DFT results

adsorbate-free Cu(111) against model SiOCH (methylated a-SiO$_2$, 2.8 Si-bound CH$_3$ and 1.4 OH per square nanometre), initial uptake of HfCl4 after the inhibitor acetic acid (100 Pa; a full layer wherever it stays), precursor at 10 Pa by transition-state theory on rev-vdW-DF2//r²SCAN+rVV10 (no better than guessing on published processes) (remark: this method missed its lab check on sticking probabilities; first steps on ideal surfaces, not a film's selectivity; one patch of a glass that a learned potential made; the slab may have a lower form; this approach missed its lab check on selectivity; uptake on Cu(111) is rough) → log10 of the uptake rate on Cu(111) over that on SiOCH (150 °C) 8.0, log10 of the uptake rate on Cu(111) over that on SiOCH (250 °C) 6.2